Q: What does harmonic transition-state theory on RPBE//rev-vdW-DF2 give for the rearrangement of Hf(NH3)Cl* into Hf(HCl)(NH2)* on the Hf/N termination of HfN(100) (remark: the path's real top is probably higher; probably too high; only an estimate, as no saddle converged; a reactant or product has no intact minimum)?
A: The log10 of the forward rate constant in s⁻¹ at 200 °C is -4.1, the log10 of the forward rate constant in s⁻¹ at 300 °C is -1.1 and the log10 of the forward rate constant in s⁻¹ at 400 °C is 1.0.

Task: estimate the r2SCAN+rVV10 result for the reaction O-H* + Ti(OtBu)4 → O-Ti(OtBu)3* + tBuOH (first ligand exchange) on hydroxylated anatase TiO2(001) surface with a terminal OH density of 4.7 nm⁻² (1.28 nm² cell) (remark: crowded by its periodic images).
Answer: ΔE_ZPE of adsorption, prior to reaction -0.01 eV

Q: What does r2SCAN with HSE06 band edges give for bromine at the fluorine position (Br_{F}) in orthorhombic YF3 in Pnma (on the 4c site with 3 Y + 8 F neighbours at a mean 2.63 Å, in the growth that favours it most, with chemical potentials relative to the elements of -2.82 eV for Br and -5.93 eV for F) (remark: not checked against measurements)?
A: The ΔE_f(q = -4) with the Fermi energy at the VBM is 40.24 eV and the E_form (E_F at midgap) is 2.21 eV.

Task: estimate the ωB97X-D3(BJ) result for the reactant complex of the gas-phase ligand exchange NbH3Cp2 + AlCl3 → NbH3CpCl + AlCpCl2 (singlet).
Answer: S − S(separated reactants) at 298 K and 1 bar -170.6 J/(mol K), additional inter-reactant Nb–Al bond distance 3.22 Å, Mayer bond index of the additional Nb–Al bond joining the two reactants 0.30, additional inter-reactant H–Al bond distance 1.68 Å, Mayer bond index of the additional H–Al bond joining the two reactants 0.36 and sum of Hirshfeld atomic charges Σq over the fragment from reactant 1 0.37 e